We ran PBEsol on the band of the O-H stretch of weakly hydrogen-bonded OH bonded to Hf and two La (one mode per cell) at the reacting site after the step O-H* + HfCl4 → O-HfCl3* + HCl on (0001)-oriented hexagonal La<sub>2</sub>O<sub>3</sub> with a hydroxylated surface (OH coverage: 10.0 nm⁻²) (1.2 nm² cell) (remark: not checked against measurements; one of several forms of this termination; the product may have lower forms; rough, from few k-points) and found that its in-plane IR intensity per cell (x + y) is 16 km/mol.
When the reaction Ti(CH3)2Cp2* → Ti(CH2)(CH3)Cp2* + H* on Si-terminated C54-TiSi2(111) precovered with 2.8 (Cp) per nm² (1.82 nm² cell) is calculated with RPBE//rev-vdW-DF2 (remark: the layer rearranges into a higher form than its reference, and a lower one may exist; any barrier to entering the layer is left out), the TS energy vs. gas-phase reactant is 2.49 eV.
We ran r2SCAN with HSE06 band edges + a polaron self-interaction correction on Er incorporated on the Al sublattice in ordered Ga<sub>0.125</sub>Al<sub>0.875</sub>N (space group Cm) (an ordered alloy, on the 2a site with 4 N neighbours at a mean 1.90 Å, with chemical potentials relative to the elements of 0 eV for Er and 0 eV for Al) (remark: not converged with the cell's size; the guest's 4f shell is frozen; not checked against measurements) and found that its defect formation energy at the valence band maximum (q = +1) is 0.85 eV.
When a slab model of the orthorhombic Pca21 ZrO<sub>2</sub> (001) surface (free-standing, 6 cation layers) (polar axis c, 1×2 cell, with 2 × (OH⁻ added on the positive face and H⁺ added on the negative face), doped with 1 Ce for Zr per 53 Å² cell, dopants in the middle layers) is calculated with r2SCAN+rVV10 (remark: not checked against measurements; sensitive to the arrangement of H; its sign can depend on which middle layer the dopants took), the doping-induced shift of the vacuum level at the positive polar face relative to that at the negative polar face is 0.22 eV.
When an O atom (bonded to 1 Ga and 2 Zn; to 1 Ga and 3 Zn without the defect; 3.41 Å from the defect) at interstitial H (charge +1; as a hydroxyl; nearest metals Zn at 2.4 Å, Zn at 2.4 Å, Zn at 2.6 Å, Ga at 2.8 Å and Zn at 2.8 Å) in amorphous phase of In-Ga-Zn-O with 1:3:6 cation stoichiometry is calculated with r2SCAN (remark: such values missed their lab check; a learned potential made the glass; includes a lasting rearrangement of the glass; the sign means little, as η is near 1), the electric quadrupole coupling constant C_Q of the O-17 nucleus is 4.76 MHz and the EFG asymmetry parameter η is 0.99.
When the aqueous equilibrium [Ru(CH2N5)(H2O)5]⁺ + CH2N5⁻ ⇌ [Ru(CH2N5)2(H2O)4] + H2O (ligand, in any protonation state: 5-aminotetrazolate) is calculated with PBE0-D3(BJ)/SMD//B3LYP-D4 with 12 explicit outer waters (remark: the same calculation in ωB97M-V/SMD missed its lab check; the method's mean absolute error on like measurements is 3.3 log units), the binding constant expressed as log10 K at 25 °C is 7.5.
When H<sub>2</sub>O<sub>2</sub> adsorbed on an amorphous Al<sub>2</sub>O<sub>3</sub> surface carrying 7.2 F per nm² (coverage 0.90 per nm², intact) is calculated with r2SCAN+rVV10 (remark: one small patch, and a learned potential made the glass; the surface is metastable, as it has a lower form; a bond of the surface opens), the adsorbate charge state from Bader charge analysis (net charge, electron gain negative) is 0.00 e and the ΔE<sub>vac</sub> on adsorption is -0.30 eV.
We ran r2SCAN on the Zr-H pair (Zr<sub>Al</sub>–H<sub>i</sub>) in aluminum nitride (AlN) (charge 0, Cs symmetry, local vibrational mode: the 2nd highest of 3) and found that its harmonic frequency ω is 1463 1/cm and its harmonic frequency with the defect's H replaced by D is 1058 1/cm.